Simulation summary

We ran DFT-r2SCAN on a Bi dopant on a Ge site (site 1 of 4) in Sn$_{2}$Si$_{3}$CGe$_{4}$ (Imm2) (25% Bi-doped) and found that its density of electronic states g(E) within roughly 0.4 eV on either side of the Fermi level is 0.142 states/eV per atom.
We ran MACE-MPA-0 (machine-learned potential) on a neutral Zr vacancy (site 1 of 2) in ordered Hf$_{0.25}$Zr$_{0.5}$Ti$_{0.25}$O$_{2}$ (Pm) (24-site supercell, all Δμ = 0 relative to the elemental phases) and found that its defect formation enthalpy ΔH$_{f}$ is 13.77 eV.
We ran PET-OMat-S (machine-learned potential) on OsFeNi2B4 (Pm) and found that its modulus of rigidity (Hill average) is 110.2 GPa, its Hill-averaged Young's modulus is 291.3 GPa and its highest phonon frequency at q = 0 for the cell used in the calculation is 709.1 cm⁻¹.
We ran PBE0@PBE on ordered Sn$_{0.5}$Ge$_{0.5}$O$_{2}$(100) (P$\bar{4}$2$_{1}$m) (slab thickness = 7.0 Å) and found that its conduction band minimum below the vacuum level is 5.83 eV.
When a Ba dopant on a Sr site in cubic perovskite STO (1 out of 8) is calculated with BLYP (remark: doubtful: it includes the strain energy of another functional's geometry), the substitution energy E$_{sub}$ is 0.61 eV.
We ran DFT-PBE on a neutral Cu-on-Al antisite defect in AgCu$_{2}$Al (P3m1) (36-atom supercell) and found that its density of electronic states g(E) within roughly 0.4 eV on either side of the Fermi level is 0.327 states/eV per atom.
We ran DFT-PBEsol on wurtzite cadmium sulphide(10$\bar{1}$0) (P6$_{3}$mc) (slab thickness = 7.1 Å) and found that its VBM depth below vacuum is 5.94 eV. When CdS (P63mc) is measured, the ionisation energy is 7.21 eV.
When the (0001) surface of ilmenite-type LiNbO3 (R-3) (18.9 Å film) is calculated with DFT-PBEsol, the average nearest-neighbor distance ⟨d$_{NN}$⟩ is 1.926 Å, the film thickness t from the outermost nuclear positions is 17.16 Å and the shortest interatomic distance is 1.882 Å.
When a neutral Bi-on-Sc antisite in ScBiO2Te (Fmm2) (under -2% of biaxial strain in the (110) plane (on the ordered crystal's own axes), 25-atom cell) is calculated with DFT-PBEsol, the calculated largest gap near E$_{F}$ is 0.728 eV and the calculated energy of the lowest unoccupied state relative to the highest occupied state is 0.728 eV.
When a sheet of 6R-lead(II) iodide (R$\bar{3}$m) (4-layer stack) is calculated with DFT (LDA), the conduction band minimum below the vacuum level is 4.27 eV.
We ran r²SCAN+rVV10 on a neutral Se vacancy in ordered SnS$_{0.5}$Se$_{0.5}$ (Pmn2$_{1}$) (32-site supercell, all Δμ = 0 relative to the elemental phases) and found that its defect formation enthalpy ΔH$_{f}$ is 2.40 eV.
When the (100) surface of YMnAs2 (P4/nmm) (7.7 Å film) is calculated with DFT-PBE, the calculated band gap E$_{g}$ is 0.00 eV.
We ran DFT-PBEsol on a (11-20) film of aluminum diboride (thickness ~8 Å, Mn replacing the outermost Al atoms) and found that its density of electronic states g(E) within roughly 0.2 eV on either side of the Fermi level is 0.326 states/eV per atom, its electron spin polarization in an energy window around E$_{F}$ is -9.55 % and its maximum local spin moment is 2.239 Bohr magnetons.
We ran PET-OMat-S (machine-learned potential) on Ga$_{2}$AsBi (P3m1) (remark: without LO-TO splitting) and found that its highest phonon wavenumber at q = 0 (without LO–TO splitting) is 221 cm⁻¹.
We ran r²SCAN+D3(BJ)-ATM on Cd substituting for In (site 1 of 2) in Sc4In3N7 (C2/m) (1 in 6) and found that its calculated largest gap near E$_{F}$ is 1.679 eV and its calculated energy of the lowest unoccupied state relative to the highest occupied state is 0.000 eV.
When ordered Ge$_{0.5}$Sn$_{0.5}$C(11$\bar{2}$0) (R3m) (slab thickness = 3.4 Å) is calculated with DFT-PBE, the calculated band gap E$_{g}$ is 0.00 eV.